SrTl4 (space group I4/m) by r²SCAN => formation energy from the elements -0.23 eV atom⁻¹
chalcopyrite NaPN2 (space group I-42d) by r²SCAN => formation energy from the elements -0.77 eV atom⁻¹